DFT results

| crystal | space group | case | method | remark | result |
|---|---|---|---|---|---|
| monoclinic Sc5Fe | C2/m, monoclinic | (100) surface plane, t_film = 10.2 Å | DFT-HSE06 | - | computed band gap Eg 0.00 eV |
| monoclinic Sr2CoReO6 | P21/c, monoclinic | N on the O site (site 1 of 3), 1 out of 24 | r²SCAN+rVV10 | not the ground state; doubtful: it includes the strain energy of another functional's geometry | ΔE_sub 2.63 eV |
| triclinic niobium oxide dibromide | P-1, triclinic | sheet, 2 monolayers | rev-vdW-DF2 | - | computed band gap Eg 0.75 eV |
| Al6P2As3Sb | P3m1 | Te substituting for As (site 3 of 3), 1 in 12 | DFT-HSE06 | - | computed E_LUMO − E_HOMO 0.000 eV |
| Ge2Si3C5 | - | Pb on the Si site (site 2 of 3) in a sheet, 1 out of 12 | DFT (LDA) | - | electronic density of states near the Fermi level (within about 0.4 eV) 0.130 states/eV per atom |
| monoclinic Bi3InSe6 | P21/m, monoclinic | - | DFT-PBEsol | - | volume 29.9 Å³/atom |
| monoclinic ScHf3Al8 | Cm, monoclinic | Ga on the Al site (site 2 of 4), 1 out of 24 | optB88-vdW | - | electronic density of states near the Fermi level (within about 0.4 eV) 0.364 states/eV per atom |
| trigonal BaGaAl | P3m1, trigonal | neutral Al vacancy, cell size N_atoms = 54 | DFT-PBEsol | - | electronic density of states near the Fermi level (within about 0.4 eV) 0.709 states/eV per atom |
| tetragonal HfPt6Cu | P4/mmm, tetragonal | Ni on the Cu site, 1 out of 4 | r²SCAN+rVV10 | - | ΔE_sub 0.18 eV |
| orthorhombic Y3RhO7 | C2221, orthorhombic | - | SevenNet-l3i5 (machine-learned potential) | - | volume 13.3 Å³/atom |
| orthorhombic CdZnTe2 | Pmc21, orthorhombic | (010) surface plane, t_film = 7.7 Å | SOGGA | - | EA 3.46 eV |
| orthorhombic SrGa2Al | Pnma, orthorhombic | (001) surface plane, t_film = 17.2 Å | DFT-r2SCAN | - | mean nearest-neighbour distance 2.740 Å; height difference between the highest and lowest nuclei in the film 15.28 Å; shortest interatomic contact 2.536 Å |